First-principles data

Q: What does PET-OMat-S (machine-learned potential) give for Hf substituting for Pu in PuAl2 (Fd-3m) (1 in 16)?
A: The substitution energy E_sub is 0.30 eV.

Q: What does r2SCAN give for a neutral magnesium-on-chromium antisite defect (MgCr) in cubic MgCr2Te4 (Fd-3m) (28-atom simulation cell, with respect to the elemental phases)?
A: The energy of formation is -0.27 eV.

Q: What does HSE06 give for a monoclinic FeCo4Ni8(001) slab (C2/m) (film thickness 10.1 Å) (remark: doubtful: it includes the strain energy of another functional's geometry)?
A: The surface energy γ is 1.83 J/m².

Q: What does PET-OMat-S (machine-learned potential) give for a neutral selenium vacancy (VSe) in tetragonal MnSe (I-4m2) (32-atom cell, Se-rich growth conditions) (remark: doubtful)?
A: The energy of formation is 3.89 eV.

Task: estimate the vdW-DF2 result for Ru substituting for Ti in TiS2 (I41/amd) (1 in 8).
Answer: substitution energy E_sub 3.51 eV

Task: estimate the PET-OMat-S (machine-learned potential) result for monoclinic Rb2CaZn2S4 (C2/m).
Answer: bulk modulus K 29 GPa

Task: estimate the r2SCAN result for a neutral F interstitial in Sc2IrO6 (P42/mnm) (36-atom cell).
Answer: DOS near EF (about ±0.4 eV) 0.560 states/eV per atom

Q: What does rVV10 give for monoclinic SnGeS2Se2 (P21/m)?
A: The computed E_LUMO − E_HOMO is 0.184 eV.